Simulation summary

Formula & Symmetry & Case & Functional & Remark & Specific surface energy [J/m2] \\
\hline
Mg3Y3CuGe2 (10-10) & No. 189 & 12.4 Å thin film & DFT-PBEsol & - & 1.36 \\
ScB4 (100) & No. 127 & 13.8 Å thin film & SevenNet-0 (machine-learned potential) & - & 2.00 \\
BaRuIrGe2 (100) & No. 119 & 12.8 Å thin film & r²SCAN+SOC & doubtful: it includes the strain energy of another functional's geometry & 1.44 \\
Ir5Pt (101) & No. 123 & 10.6 Å thin film & r²SCAN+SOC & doubtful: it includes the strain energy of another functional's geometry & 2.66 \\
V3Ru4Ni (100) & No. 139 & 6.3 Å thin film & SevenNet-l3i5 (machine-learned potential) & - & 1.94 \\
MnHfF6 & R-3 & (10-10) surface, 6.7 Å film & CHGNet 0.3.0 (machine-learned potential) & - & 0.29 \\
YbNiGa (001) & No. 62 & 11.0 Å thin film & PET-OMat-S (machine-learned potential) & - & 1.40 \\
ScHfTi2Sb2 (100) & No. 107 & 3.9 Å thin film & r²SCAN+SOC & doubtful: it includes the strain energy of another functional's geometry & 1.63 \\
PuNiC2 & Amm2 & (010) surface, 6.8 Å film & rVV10 & - & 2.09 \\
BaBi5 (100) & No. 71 & 7.6 Å thin film & WC & doubtful: it includes the strain energy of another functional's geometry & 0.49 \\
TiAlN2 (11-20) & No. 166 & 5.8 Å thin film & DFT-PBEsol & - & 3.04 \\
Nb4N5 (110) & No. 87 & 14.5 Å thin film & DFT-PBEsol & - & 2.46 \\
Sm2Mo2C3 (110) & No. 12 & 9.8 Å thin film & PET-OMat-S (machine-learned potential) & - & 1.68 \\
silver gallium sulfide (010) & No. 33 & 7.9 Å thin film & DFT-HSE06 & - & 0.36 \\
Mg3RhCu2In3 & P-62m & (10-10) surface, 13.1 Å film & BLYP & doubtful: it includes the strain energy of another functional's geometry & 0.57 \\
pyrite-type SiN2 (001) & - & 6.7 Å thin film & non-SCC DFTB (tight binding) & - & -0.18 \\
HgGeSe (11-20) & No. 156 & 5.9 Å thin film & DFT-r2SCAN & doubtful: it includes the strain energy of another functional's geometry & 0.13 \\
chromium aluminum carbide (11-20) & No. 160 & 5.6 Å thin film & DFT-PBEsol & - & 2.93 \\
Fe4CoAl (110) & No. 123 & 7.9 Å thin film & DFT-PBEsol & - & 2.52 \\
Ag2TeO3 & P21/c & (001) surface, 3.6 Å film & MACE-MPA-0+D3(BJ) (machine-learned potential) & - & 0.48 \\
TlCdCrCl6 & P312 & (11-20) surface, 6.5 Å film & DFT-PBEsol & - & 0.22 \\
MgSc2Pt2 (100) & No. 127 & 3.7 Å thin film & DFT (LDA) & - & 1.89 \\
MgAg2GeS4 (100) & No. 82 & 5.6 Å thin film & r²SCAN+rVV10 & - & 0.56 \\
NiCo2Se4 (010) & No. 12 & 3.5 Å thin film & DFT (LDA) & doubtful: it includes the strain energy of another functional's geometry & 0.65 \\
B4P2AsSb (11-20) & No. 160 & 6.7 Å thin film & DFT (LDA) & doubtful: it includes the strain energy of another functional's geometry & 1.61 \\
Al2GeS (110) & No. 122 & 3.9 Å thin film & WC & doubtful: it includes the strain energy of another functional's geometry & 0.57 \\
Fr2NbSeBr5 (100) & No. 107 & 15.1 Å thin film & r²SCAN+SOC & doubtful: it includes the strain energy of another functional's geometry & 0.10 \\
MnCo4Al5 (101) & No. 123 & 11.1 Å thin film & DFT-r2SCAN & doubtful & 2.51 \\
La3PSe2 (001) & No. 71 & 19.2 Å thin film & PET-OMat-S (machine-learned potential) & - & 0.67 \\
Co3Pt5 (110) & No. 123 & 7.6 Å thin film & HSEsol & doubtful: it includes the strain energy of another functional's geometry & 2.27 \\
BaSrNCl & R3m & (11-20) surface, 15.7 Å film & optB86b-vdW & doubtful: it includes the strain energy of another functional's geometry & 0.74 \\
MnNiCu2 (100) & No. 139 & 7.0 Å thin film & DFT-PBEsol & - & 2.16 \\